Simulation summary

ZrZnInGa [Pmmm] by r²SCAN -> N(E_F) 0.26 per eV per atom
Al1 Ru5 Si2 Y2 [P4/mbm] by r²SCAN -> N(E_F) 0.57 per eV per atom
N1 S5 Zr4 [C2/m] by r²SCAN -> N(E_F) 0.25 per eV per atom
Ag3 Au1 Mg1 [Cmcm] by r²SCAN -> N(E_F) 0.26 per eV per atom
Au1 Ga1 La2 [P2₁/m] by r²SCAN -> N(E_F) 0.74 per eV per atom
Ga3 Ti4 Zn1 [Fmmm] by r²SCAN -> N(E_F) 0.67 per eV per atom
Ca2 Ge3 Ni1 Pt4 [P4̄m2] by r²SCAN -> N(E_F) 0.61 per eV per atom
In1 Na6 Sn2 [R3̄m] by r²SCAN -> N(E_F) 0.34 per eV per atom
Au6 Ga2 Y1 [C2/m] by r²SCAN -> N(E_F) 0.34 per eV per atom
Ga6 Gd2 Ru1 [Fm3̄m] by r²SCAN -> N(E_F) 0.53 per eV per atom
Ag1 Bi2 S4 [Fd3̄m] by r2SCAN+rVV10 -> N(E_F) 0.49 per eV per atom
Ba2 Cu1 Ga4 Zn3 [P4̄m2] by r²SCAN -> N(E_F) 0.49 per eV per atom
N2 Sb1 Th2 [I4/mmm] by r²SCAN -> N(E_F) 0.18 per eV per atom
Ba6 Cl2 S1 Se3 [C2/m] by r2SCAN+rVV10 -> N(E_F) 0.33 per eV per atom
Ca12 Ga1 Zn6 [Im3̄] by r²SCAN -> N(E_F) 0.47 per eV per atom
Hf4 Ru5 V1 [P4/mmm] by r²SCAN -> N(E_F) 0.28 per eV per atom